{"compound": "GaInO₄Zn", "space_group": "R3m", "system": "hydrogen interstitial, ordered structure, charge state +1, phonon-carrier scattering neglected, defect concentration 1×10²⁰ cm⁻³, directionally averaged", "method": "r2SCAN + T-matrix and Boltzmann transport", "remark": "this method missed its lab check on dopants that give free carriers; the defect's scattering is probably a little low; the real, disordered material conducts heat much less well; rough, as an atom is too loosely held to be harmonic", "κ_lat(200 K) [W/m·K]": 29.4, "κ_lat(400 K) [W/m·K]": 13.9, "κ_lat(600 K) [W/m·K]": 9.31}
{"compound": "C", "space_group": "Fd-3m", "system": "Sb on C's site, charge +1, no free-carrier scattering, 1e20 defects/cm³", "method": "PBEsol (partly with r2SCAN force constants) + T-matrix and Boltzmann transport", "remark": "the same calculation in r2SCAN missed its lab check on dopants that give free carriers; from a small supercell, whose images affect the defect strongly", "κ_lat(200 K) [W/m·K]": 627, "κ_lat(400 K) [W/m·K]": 442, "κ_lat(600 K) [W/m·K]": 400}
{"compound": "cubic AlP", "system": "Al vacancy, 1×10²⁰ cm⁻³ of defects in the -3 charge state, neglecting phonon-carrier scattering", "method": "HSE06 (partly with r2SCAN force constants) + T-matrix and Boltzmann transport", "remark": "the same calculation in r2SCAN missed its lab check on dopants that give free carriers; the defect's scattering is probably a little low; the change in the bonds probably reaches beyond the atoms calculated; a lower structure may have been missed; this charge state may not be the stable one", "κ_lat(200 K) [W/m·K]": 59.5, "κ_lat(400 K) [W/m·K]": 34.4, "κ_lat(600 K) [W/m·K]": 25.2}
{"compound": "Si", "system": "substitutional copper, 1×10²⁰ cm⁻³ of defects in the -1 charge state, neglecting phonon-carrier scattering", "method": "r2SCAN + T-matrix and Boltzmann transport", "remark": "this method missed its lab check on dopants that give free carriers; rough, as its electronic state depends on the k-points; sensitive to a small gap between the defect's levels", "κ_lat(200 K) [W/m·K]": 71.6, "κ_lat(400 K) [W/m·K]": 44.2, "κ_lat(600 K) [W/m·K]": 33.1}
{"compound": "AlN", "system": "iron interstitial, 1×10^20 uncharged defects per cm³, each with 2 unpaired electrons, mean over directions", "method": "r2SCAN + T-matrix and Boltzmann transport", "remark": "this method missed its lab check; leaves out scattering by the defect's spin or reorientation", "κ_lat(200 K) [W/m·K]": 206, "κ_lat(400 K) [W/m·K]": 111, "κ_lat(600 K) [W/m·K]": 79.2}
{"compound": "zinc-blende BP", "system": "hydrogen interstitial, 1×10²⁰ cm⁻³ of defects in the +1 charge state, neglecting phonon-carrier scattering", "method": "r2SCAN + T-matrix and Boltzmann transport", "remark": "this method missed its lab check on dopants that give free carriers; rough, as an atom is too loosely held to be harmonic; its structure depends on the supercell's size", "κ_lat(200 K) [W/m·K]": 349, "κ_lat(400 K) [W/m·K]": 159, "κ_lat(600 K) [W/m·K]": 110}
{"compound": "3C-CSi", "system": "carbon-site germanium, uncharged defects, concentration 1×10^20 cm^-3", "method": "PBEsol (partly with r2SCAN force constants) + T-matrix and Boltzmann transport", "remark": "the same calculation in r2SCAN missed its lab check; may not be converged in the phonon mesh", "κ_lat(200 K) [W/m·K]": 286, "κ_lat(400 K) [W/m·K]": 156, "κ_lat(600 K) [W/m·K]": 111}
{"compound": "sapphire (Al₂O₃)", "system": "aluminum-site palladium, defects of charge +1 at 1×10²⁰ cm⁻³, no scattering by free electrons or holes, mean over crystal directions", "method": "r2SCAN + T-matrix and Boltzmann transport", "remark": "this method missed its lab check on dopants that give free carriers; the defect's scattering is probably a little low", "κ_lat(200 K) [W/m·K]": 51.8, "κ_lat(400 K) [W/m·K]": 22.8, "κ_lat(600 K) [W/m·K]": 15.4}
{"compound": "cubic AsB", "system": "boron-site lanthanum, neutral, La relaxed off-center, defect concentration 1 × 10²⁰ cm⁻³", "method": "r2SCAN + T-matrix and Boltzmann transport", "remark": "this method missed its lab check; rough, as an atom is too loosely held to be harmonic; its structure depends on the supercell's size", "κ_lat(200 K) [W/m·K]": 87.8, "κ_lat(400 K) [W/m·K]": 65.4, "κ_lat(600 K) [W/m·K]": 56.0}
{"compound": "beta-Si3N4", "space_group": "P63/m", "system": "Na on Si's site, charge -3, no free-carrier scattering, 1e20 defects/cm³, averaged over directions", "method": "r2SCAN + T-matrix and Boltzmann transport", "remark": "this method missed its lab check on dopants that give free carriers; the defect's scattering is probably a little low; this method makes the pure crystal's conductivity far too high", "κ_lat(200 K) [W/m·K]": 89.2, "κ_lat(400 K) [W/m·K]": 53.1, "κ_lat(600 K) [W/m·K]": 39.8}
{"compound": "tetragonal rutile O₂Sn", "system": "oxygen-site nitrogen, neutral spin-1/2 defects at 1×10²⁰ cm⁻³, direction-averaged", "method": "PBEsol (partly with r2SCAN force constants) + T-matrix and Boltzmann transport", "remark": "the same calculation in r2SCAN missed its lab check; leaves out scattering by the defect's spin or reorientation", "κ_lat(200 K) [W/m·K]": 60.2, "κ_lat(400 K) [W/m·K]": 26.1, "κ_lat(600 K) [W/m·K]": 16.5}
{"compound": "MgO", "system": "magnesium-site antimony, 1×10²⁰ cm⁻³ of defects in the +1 charge state, neglecting phonon-carrier scattering", "method": "HSE06 (partly with r2SCAN force constants) + T-matrix and Boltzmann transport", "remark": "the same calculation in r2SCAN missed its lab check on dopants that give free carriers; the defect's scattering is probably a little low", "κ_lat(200 K) [W/m·K]": 50.3, "κ_lat(400 K) [W/m·K]": 28.5, "κ_lat(600 K) [W/m·K]": 19.5}
{"compound": "bixbyite In2O3", "space_group": "Ia-3", "system": "Se on O's site, neutral, 1e20 defects/cm³", "method": "PBEsol (partly with r2SCAN force constants) + T-matrix and Boltzmann transport", "remark": "the same calculation in r2SCAN missed its lab check", "κ_lat(200 K) [W/m·K]": 15.5, "κ_lat(400 K) [W/m·K]": 7.72, "κ_lat(600 K) [W/m·K]": 5.41}
{"compound": "wurtzite ZnO", "space_group": "P63mc", "system": "La on Zn's site, charge +1, no free-carrier scattering, 1e20 defects/cm³, averaged over directions", "method": "PBEsol (partly with r2SCAN force constants) + T-matrix and Boltzmann transport", "remark": "the same calculation in r2SCAN missed its lab check on dopants that give free carriers; the defect's scattering is probably a little low", "κ_lat(200 K) [W/m·K]": 35.2, "κ_lat(400 K) [W/m·K]": 19.6, "κ_lat(600 K) [W/m·K]": 13.2}
{"compound": "wurtzite BeO", "space_group": "P6₃mc", "system": "beryllium-site boron, charge state -1, off-center B, free-carrier scattering neglected, defect concentration 1×10²⁰ cm⁻³, directionally averaged", "method": "PBEsol (partly with r2SCAN force constants) + T-matrix and Boltzmann transport", "remark": "the same calculation in r2SCAN missed its lab check on dopants that give free carriers; the defect's scattering is probably a little low", "κ_lat(200 K) [W/m·K]": 200, "κ_lat(400 K) [W/m·K]": 121, "κ_lat(600 K) [W/m·K]": 89.3}
{"compound": "BN", "space_group": "F-43m", "system": "interstitial Fe, charge +2, no free-carrier scattering, 1e20 defects/cm³", "method": "r2SCAN + T-matrix and Boltzmann transport", "remark": "this method missed its lab check on dopants that give free carriers; the defect's scattering is probably a little low; rough, as a distortion around the defect is nearly unstable", "κ_lat(200 K) [W/m·K]": 275, "κ_lat(400 K) [W/m·K]": 194, "κ_lat(600 K) [W/m·K]": 180}
{"compound": "AsGa", "system": "gallium-site antimony, q = +1, 1 unpaired spin, defect density 1e20 cm⁻³, without phonon-carrier scattering", "method": "PBEsol (partly with r2SCAN force constants) + T-matrix and Boltzmann transport", "remark": "the same calculation in r2SCAN missed its lab check on dopants that give free carriers; the defect's scattering is probably a little low; leaves out scattering by the defect's spin or reorientation; from a small supercell, whose images affect the defect strongly", "κ_lat(200 K) [W/m·K]": 25.7, "κ_lat(400 K) [W/m·K]": 14.6, "κ_lat(600 K) [W/m·K]": 10.2}
{"compound": "GaN", "system": "gallium-site ruthenium, defects of charge +1 at 1×10²⁰ cm⁻³, no scattering by free electrons or holes, mean over crystal directions", "method": "PBEsol (partly with r2SCAN force constants) + T-matrix and Boltzmann transport", "remark": "the same calculation in r2SCAN missed its lab check on dopants that give free carriers; the defect's scattering is probably a little low; from a small supercell, whose images affect the defect strongly", "κ_lat(200 K) [W/m·K]": 201, "κ_lat(400 K) [W/m·K]": 101, "κ_lat(600 K) [W/m·K]": 69.9}
{"compound": "InP", "system": "indium-site arsenic, uncharged defects, concentration 1×10^20 cm^-3", "method": "r2SCAN + T-matrix and Boltzmann transport", "remark": "this method missed its lab check", "κ_lat(200 K) [W/m·K]": 21.6, "κ_lat(400 K) [W/m·K]": 13.5, "κ_lat(600 K) [W/m·K]": 9.81}
{"compound": "AlAs", "system": "arsenic-site oxygen, defect charge +1, O in a relaxed off-site position, scattering by free carriers excluded, 1e20 defects per cm³", "method": "HSE06 (partly with r2SCAN force constants) + T-matrix and Boltzmann transport", "remark": "the same calculation in r2SCAN missed its lab check on dopants that give free carriers; the defect's scattering is probably a little low", "κ_lat(200 K) [W/m·K]": 43.4, "κ_lat(400 K) [W/m·K]": 26.5, "κ_lat(600 K) [W/m·K]": 19.9}
{"compound": "alpha-Ga₂O₃", "system": "gallium-site germanium, defects of charge +1 at 1×10²⁰ cm⁻³, no scattering by free electrons or holes, mean over crystal directions", "method": "HSE06 (partly with r2SCAN force constants) + T-matrix and Boltzmann transport", "remark": "the same calculation in r2SCAN missed its lab check on dopants that give free carriers; the defect's scattering is probably a little low", "κ_lat(200 K) [W/m·K]": 24.3, "κ_lat(400 K) [W/m·K]": 10.4, "κ_lat(600 K) [W/m·K]": 6.84}
{"compound": "zinc-blende Ge₀.₅Si₀.₅", "system": "silicon-site hafnium, modeled as ordered, uncharged defects at 1E20/cm³", "method": "PBEsol (partly with r2SCAN force constants) + T-matrix and Boltzmann transport", "remark": "the same calculation in r2SCAN missed its lab check; from a small supercell, whose images affect the defect strongly; the real, disordered material conducts heat much less well", "κ_lat(200 K) [W/m·K]": 37.2, "κ_lat(400 K) [W/m·K]": 22.9, "κ_lat(600 K) [W/m·K]": 17.4}
{"compound": "GaP", "system": "oxygen interstitial, uncharged defects, concentration 1×10^20 cm^-3", "method": "PBEsol (partly with r2SCAN force constants) + T-matrix and Boltzmann transport", "remark": "the same calculation in r2SCAN missed its lab check; rough, as an atom is too loosely held to be harmonic", "κ_lat(200 K) [W/m·K]": 73.6, "κ_lat(400 K) [W/m·K]": 39.4, "κ_lat(600 K) [W/m·K]": 26.7}
{"compound": "m-O₂Zr", "system": "zirconium-site magnesium, defects of charge -2 at 1×10²⁰ cm⁻³, no scattering by free electrons or holes, mean over crystal directions", "method": "PBEsol (partly with r2SCAN force constants) + T-matrix and Boltzmann transport", "remark": "the same calculation in r2SCAN missed its lab check on dopants that give free carriers; the defect's scattering is probably a little low; the host's anharmonic force constants fit less well than usual", "κ_lat(200 K) [W/m·K]": 13.6, "κ_lat(400 K) [W/m·K]": 7.11, "κ_lat(600 K) [W/m·K]": 5.05}
{"compound": "AlSb", "space_group": "F-43m", "system": "interstitial Ni, neutral, 1e20 defects/cm³", "method": "r2SCAN + T-matrix and Boltzmann transport", "remark": "this method missed its lab check", "κ_lat(200 K) [W/m·K]": 39.3, "κ_lat(400 K) [W/m·K]": 22.7, "κ_lat(600 K) [W/m·K]": 16.1}
{"compound": "Ge", "system": "substitutional chromium, q = -1, S = 3/2, without phonon–carrier scattering, n_def = 1×10²⁰ cm⁻³", "method": "PBEsol (partly with r2SCAN force constants) + T-matrix and Boltzmann transport", "remark": "the same calculation in r2SCAN missed its lab check on dopants that give free carriers; leaves out scattering by the defect's spin or reorientation; from a small supercell, whose images affect the defect strongly; the host's gap nearly or wholly closes in this functional", "κ_lat(200 K) [W/m·K]": 25.9, "κ_lat(400 K) [W/m·K]": 16.0, "κ_lat(600 K) [W/m·K]": 11.7}